Simulation summary

an O vacancy holding one H in amorphous InGaZnO4 of low density (4.75 g/cm³) / r2SCAN meta-GGA (remark: a learned potential made the glass; not checked against measurements; leaves out levels buried in the valence band; some of its traps are shallow in r2SCAN, and may ionise in a larger cell) / standard deviation over sites of the filled Kohn-Sham defect level (charge -1) 0.33 eV